[DFT (r2SCAN)] strontium manganese oxide (SrMn3O4) (space group Cmmm, orthorhombic): density = 4.815 g/cm³, mean distance to the nearest neighbour = 2.035 Å, lattice constant a = 5.595 Å, lattice constant b = 11.25 Å, lattice constant c = 3.466 Å, mean distance from the Mn site to its 4 nearest neighbours = 1.974 Å
[hybrid DFT (HSE06)] ordered Cs0.5Rb0.5CdSb0.5As0.5 (space group Amm2, orthorhombic): density = 5.233 g/cm³, mean distance to the nearest neighbour = 3.108 Å, lattice constant a = 9.572 Å, lattice constant b = 9.574 Å, lattice constant c = 17.73 Å